## Na4AuTl [Fmmm, no. 69]
r2SCAN results
volume: 26.3 Å³/atom

## Ba3U2PuS9 [C2/m, no. 12]
r²SCAN+rVV10 results
volume: 28.3 Å³/atom